Relaxed structures from a DFT study of Cu on Cd's site at the I2 stacking fault on (0001) in CdSe (P63mc)

They can include metastable forms, forms that only their symmetry keeps from distorting, and reference structures, such as a clean host or a free molecule. Many lattices were held, and may come from another functional. Learned potentials proposed many of the starting structures, and made any amorphous part.

A periodic cell with the fault and a point defect at one site (95 Cd, 1 Cu and 96 Se atoms, charge -1), relaxed in r2SCAN:
192
Lattice="13.0401 -7.5287 0 0 15.0574 0 -2.1733 -1.2548 28.355" pbc="T T T"
Cu 0 -0.001 0.015
Se -0.002 -0.002 2.459
Se 6.514 -3.764 2.659
Se 10.864 -3.782 2.655
Se 4.331 0.008 2.656
Se 8.691 -0.002 2.662
Se 2.172 3.746 2.655
Se 6.522 3.765 2.658
Se 10.881 3.771 2.654
Se -0.003 7.523 2.659
Se 4.344 7.527 2.662
Se 8.707 7.537 2.654
Se 2.157 11.299 2.655
Cd 10.941 -6.319 3.491
Cd 4.332 -2.504 3.508
Cd 8.7 -2.521 3.517
Cd 2.095 1.209 3.491
Cd 6.505 1.25 3.518
Cd 10.867 1.267 3.517
Cd -0.002 5.002 3.508
Cd 4.336 5.008 3.518
Cd 8.706 5.026 3.507
Cd 2.167 8.794 3.517
Cd 6.531 8.777 3.517
Cd -0.001 12.634 3.491
Se 10.881 -6.277 6.178
Se 4.351 -2.508 6.189
Se 8.699 -2.509 6.194
Se 2.167 1.251 6.179
Se 6.52 1.255 6.195
Se 10.87 1.259 6.194
Se 0.003 5.022 6.189
Se 4.347 5.019 6.195
Se 8.696 5.021 6.188
Se 2.177 8.788 6.194
Se 6.525 8.784 6.194
Se 0.004 12.561 6.178
Cd 6.523 -3.762 7.063
Cd 10.874 -3.772 7.057
Cd 0.004 0.002 7.082
Cd 4.339 0.003 7.058
Cd 8.696 0.002 7.064
Cd 2.172 3.756 7.058
Cd 6.524 3.767 7.063
Cd 10.877 3.774 7.057
Cd 0.003 7.53 7.064
Cd 4.35 7.53 7.064
Cd 8.708 7.533 7.056
Cd 2.17 11.303 7.057
Se 6.528 -3.76 9.738
Se 10.874 -3.759 9.734
Se 4.351 0.004 9.735
Se 8.699 0.006 9.739
Se 2.178 3.767 9.735
Se 6.526 3.768 9.738
Se 10.875 3.769 9.733
Se 0.008 7.533 9.738
Se 4.354 7.532 9.739
Se 8.701 7.534 9.733
Se 2.181 11.297 9.734
Se 0.007 0.005 9.752
Cd 10.871 -6.267 10.617
Cd 4.353 -2.505 10.615
Cd 8.702 -2.504 10.615
Cd 2.183 1.261 10.622
Cd 6.523 1.258 10.615
Cd 10.874 1.261 10.615
Cd 0.007 5.023 10.615
Cd 4.351 5.021 10.615
Cd 8.701 5.024 10.61
Cd 2.182 8.789 10.615
Cd 6.528 8.788 10.615
Cd 0.008 12.548 10.617
Se 10.871 -6.266 13.286
Se 4.355 -2.508 13.285
Se 8.699 -2.501 13.286
Se 2.18 1.26 13.291
Se 6.521 1.258 13.286
Se 10.872 1.259 13.285
Se 0.005 5.027 13.286
Se 4.349 5.02 13.286
Se 8.697 5.022 13.279
Se 2.183 8.786 13.286
Se 6.526 8.788 13.285
Se 0.008 12.549 13.285
Cd 8.697 -5.011 14.172
Cd 2.182 -1.253 14.172
Cd 6.525 -1.25 14.18
Cd 10.872 -1.249 14.18
Cd 0.005 2.517 14.172
Cd 4.352 2.514 14.185
Cd 8.696 2.512 14.168
Cd 2.179 6.278 14.18
Cd 6.523 6.276 14.168
Cd 10.871 6.278 14.162
Cd 0.008 10.039 14.172
Cd 4.354 10.042 14.18
Se 8.693 -5.012 16.836
Se 2.178 -1.256 16.836
Se 6.519 -1.253 16.845
Se 10.866 -1.253 16.845
Se 0 2.516 16.837
Se 4.347 2.511 16.849
Se 8.689 2.509 16.833
Se 2.173 6.275 16.845
Se 6.516 6.273 16.833
Se 10.867 6.275 16.826
Se 0.004 10.037 16.836
Se 4.347 10.039 16.845
Cd 6.52 -3.763 17.745
Cd 10.866 -3.764 17.745
Cd 0.001 0.002 17.719
Cd 4.345 0.001 17.746
Cd 8.692 0.003 17.743
Cd 2.172 3.766 17.746
Cd 6.522 3.767 17.744
Cd 10.866 3.764 17.718
Cd -0.001 7.531 17.745
Cd 4.347 7.529 17.743
Cd 8.691 7.531 17.718
Cd 2.172 11.295 17.744
Se 6.521 -3.766 20.406
Se 10.864 -3.768 20.405
Se -0.004 0 20.378
Se 4.34 -0.002 20.406
Se 8.69 0.005 20.404
Se 2.167 3.763 20.406
Se 6.52 3.766 20.405
Se 10.863 3.764 20.377
Se -0.003 7.533 20.405
Se 4.347 7.526 20.404
Se 8.69 7.529 20.377
Se 2.167 11.295 20.405
Cd 8.693 -5.032 21.305
Cd 2.158 -1.25 21.304
Cd 6.517 -1.255 21.3
Cd 10.863 -1.256 21.297
Cd -0.005 2.497 21.305
Cd 4.345 2.51 21.297
Cd 8.699 2.517 21.304
Cd 2.17 6.275 21.3
Cd 6.528 6.278 21.304
Cd 10.863 6.274 21.279
Cd -0.013 10.047 21.304
Cd 4.342 10.038 21.297
Se 10.861 6.271 23.92
Se 8.687 -5.046 23.958
Se 6.513 -1.258 23.957
Se 10.859 -1.262 23.953
Se 2.146 -1.248 23.958
Se -0.009 2.484 23.959
Se 4.343 2.508 23.954
Se 8.706 2.519 23.958
Se 2.166 6.271 23.957
Se 6.534 6.281 23.958
Se -0.027 10.047 23.958
Se 4.336 10.036 23.953
Cd 6.52 -3.775 24.84
Cd 10.858 -3.779 24.84
Cd 4.328 -0.007 24.84
Cd 8.688 0.008 24.84
Cd 2.157 3.754 24.84
Cd 6.522 3.767 24.84
Cd -0.01 7.536 24.84
Cd 4.35 7.521 24.84
Cd 2.156 11.294 24.84
Cd -0.037 -0.021 24.922
Cd 10.86 3.796 24.922
Cd 8.717 7.507 24.922
Se 6.542 -3.784 27.497
Se 10.863 -3.774 27.494
Se 4.316 -0.017 27.497
Se 8.69 0.029 27.497
Se 2.144 3.746 27.496
Se 6.522 3.765 27.493
Se 10.864 3.972 27.55
Se 4.37 7.512 27.497
Se -0.006 7.556 27.497
Se 2.163 11.294 27.493
Se -0.181 -0.105 27.55
Se 8.872 7.421 27.55
Cd 8.71 -5.123 28.33
Cd 6.516 -1.258 28.347
Cd 10.862 -1.26 28.342
Cd 2.073 -1.226 28.331
Cd -0.024 2.408 28.33
Cd 4.344 2.508 28.341
Cd 8.767 2.577 28.328
Cd 2.169 6.271 28.347
Cd 6.615 6.304 28.329
Cd 4.34 10.037 28.342
Cd -0.081 10.103 28.33
